[r2SCAN] samarium technetium silicide SmTc2Si2 (I4/mmm): formation energy = -0.66 eV per atom
[r2SCAN] Pt5Ga2Si8 (I4/m): volume per atom = 16.1 Å³/atom
[HSE06] zeta-vanadium(V) oxide: calculated band gap = 2.80 eV [lab value: V2O5 (Pmmn): band gap 2.3 eV]
[HSE06] Ba7Ti32TeO72 (Amm2): calculated band gap in the presence of spin-orbit coupling = 2.54 eV
[r²SCAN+rVV10] zinc indium tin nitride ZnInSnN3 (Cc), (110) surface plane: surface energy γ = 1.72 J/m^2
[r2SCAN] calcium palladium thorium fluoride Ca8Pd7ThF48 (R-3): ρ = 3.90 g/cm³, E_compound − E_competing phases = 20 meV/atom, atomisation energy per atom = 4.18 eV per atom
[r2SCAN] strontium indium nitride Sr4In2N (I41/amd), (102) surface plane (remark: perhaps lowered by a distortion): surface energy γ = 0.70 J/m^2
[r²SCAN+rVV10] lithium gallium oxide Li3GaO3 (R-3): bulk modulus B = 123 GPa
[r2SCAN] Sr5LaV2O7N3 (P-1): ρ = 5.06 g/cm³, E_compound − E_competing phases = 27 meV/atom, atomisation energy per atom = 5.73 eV per atom
[r²SCAN+D4] gallium tantalum selenide GaTa52Se27 (P1): formation energy = -0.49 eV per atom
[an optimally tuned hybrid (PBE-based, with a spin-orbit correction)] ZnIn2SiAs4 (I-4): calculated energy difference ΔEg between the smallest direct and fundamental band gaps using the optimally tuned (OT) hybrid = 0.00 eV
[r2SCAN] Zn3BN3 (P4/mmm): volume per atom = 10.4 Å³/atom
[HSE06] CaPo (P63/mmc): formation energy = -1.57 eV per atom
[r²SCAN+rVV10] Hf3TiGe7TcF32 (Cm), (100) surface plane (remark: may be polar): surface energy γ = 0.16 J/m^2
[r2SCAN] lutetium gold scandium oxide LuAu7Sc6O14 (P63/m): formation energy = -2.43 eV per atom
[HSE06] Al2AsS (P-3m1): net spin moment = 0.00 μB per atom
[r2SCAN] nickel beryllium silicide Ni4Be3Si (R-3m): net spin moment = 0.00 μB per atom
[PBEsol] K2Mo6Se3S3 (P-3): bulk modulus B = 36 GPa
[r²SCANh] MgUZr22O24N16 (Pm): formation energy = -2.89 eV per atom
[r2SCAN] intermetallic NiCu3 (Cmmm): formation energy = 0.06 eV per atom
[r2SCAN] potassium scandium sulfide K4Sc14S21 (Cm): elastic shear modulus = 26 GPa, Young's modulus = 65 GPa
[HSEsol] Al31Sn2Sb15As16 (P1): calculated band gap in the presence of spin-orbit coupling = 1.28 eV, ρ = 4.15 g/cm³, E_compound − E_competing phases = 41 meV/atom
[r²SCAN+rVV10, from the elastic constants] CsAsSeS5 (Pmn21): longitudinal sound velocity vl (polycrystalline average) = 2.34 km/s, shear-wave speed in the polycrystal = 1.08 km/s, ΘD (elastic) = 117 K
[HSE06] lead tin oxide Pb3Sn7O20 (Cmmm): calculated band gap = 1.73 eV